DFT results

Compound; Space group; Functional; V/N [Å³/atom]
Cl5 Fr2 Nb1 Se1; I4mm; PET-MAD-S 1.6 (machine-learned potential); 31.8